## O_i near the a-Al2O3/a-SiO2 interface, a-Al2O3, 0.5 Å from interface 2, bonding 1 O + 1 Si (charge +1) / 1 Al + 1 Si (charge -2)
r2SCAN meta-GGA results
remark: one site in one model; shallow levels aren't counted; the defect moves or rebonds away from this site
stable charge state at the VBM of amorphous Al2O3: 1 e
most stable charge state when EF lies at the CBM of a-Al2O3: -2 e